When gaseous AlMe2(vinyl)⁺ (doublet, cation of: dimethyl(vinyl)aluminium) is calculated with ωB97X-D3(BJ), the highest spin population of a single coordinated methyl group from Hirshfeld analysis is 0.06 and the net spin population on the vinyl moiety from Hirshfeld partitioning is 0.85.

When gaseous BMe3(NMe3)⁺ (doublet, cation of: trimethyl(trimethylamine)boron) is calculated with ωB97X-D3(BJ), the highest spin population of a single coordinated methyl group from Hirshfeld analysis is 0.69 and the Hirshfeld spin population on the trimethylamine ligand is 0.03.

When gaseous BMe3(PH3)⁺ (doublet, cation of: trimethyl(phosphine)boron) is calculated with ωB97X-D3(BJ), the highest spin population of a single coordinated methyl group from Hirshfeld analysis is 0.66 and the Hirshfeld spin population on the PH₃ ligand is 0.04.

When gaseous SnMe3(CH2Ph)⁻ (doublet, anion of: (benzyl)trimethyltin) is calculated with ωB97X-D3(BJ) (remark: the ion is at best metastable), the highest spin population of a single coordinated methyl group from Hirshfeld analysis is 0.21 and the Hirshfeld spin population on the benzyl ligand is 0.32.

When gaseous ScMe2(OH)⁺ (doublet, cation of: hydroxodimethylscandium) is calculated with ωB97X-D3(BJ), the highest spin population of a single coordinated methyl group from Hirshfeld analysis is 0.83 and the sum of Hirshfeld spin populations on O and H of the hydroxo ligand is 0.00.

When gaseous InMe2(hfac)⁺ (doublet, cation of: (hexafluoroacetylacetonato)dimethylindium) is calculated with ωB97X-D3(BJ), the highest spin population of a single coordinated methyl group from Hirshfeld analysis is 0.74 and the Hirshfeld spin population on the hexafluoroacetylacetonato ligand is 0.04.

When gaseous AlMe3(py)⁺ (doublet, cation of: trimethyl(pyridine)aluminium) is calculated with ωB97X-D3(BJ), the highest spin population of a single coordinated methyl group from Hirshfeld analysis is 0.78 and the Hirshfeld spin population on the pyridine ligand is 0.01.

When gaseous InMe3(OMe2)⁺ (doublet, cation of: (dimethyl ether)trimethylindium) is calculated with ωB97X-D3(BJ), the highest spin population of a single coordinated methyl group from Hirshfeld analysis is 0.80 and the Hirshfeld spin population on the dimethyl ether ligand is 0.01.

When gaseous AlMe2(hfac)⁺ (doublet, cation of: (hexafluoroacetylacetonato)dimethylaluminium) is calculated with ωB97X-D3(BJ), the highest spin population of a single coordinated methyl group from Hirshfeld analysis is 0.70 and the Hirshfeld spin population on the hexafluoroacetylacetonato ligand is 0.04.

When gaseous GaMe2(OH)⁺ (doublet, cation of: hydroxodimethylgallium) is calculated with ωB97X-D3(BJ), the highest spin population of a single coordinated methyl group from Hirshfeld analysis is 0.71 and the sum of Hirshfeld spin populations on O and H of the hydroxo ligand is 0.02.

When gaseous GeMe3(acac)⁻ (doublet, anion of: (acetylacetonato)trimethylgermane) is calculated with ωB97X-D3(BJ) (remark: the ion is at best metastable), the highest spin population of a single coordinated methyl group from Hirshfeld analysis is 0.01 and the Hirshfeld spin population on the acetylacetonato ligand is 0.97.

When gaseous ZnMe2(PMe3)⁺ (doublet, cation of: dimethyl(trimethylphosphine)zinc) is calculated with ωB97X-D3(BJ), the highest spin population of a single coordinated methyl group from Hirshfeld analysis is 0.76 and the PMe3 Hirshfeld spin population is 0.03.